DFT results

- Ag1 S4 Sr1 Ta1 (P2$_1$/m), (100) slab, 11.8 Å thick film: PBEsol surface energy 0.52 J/m2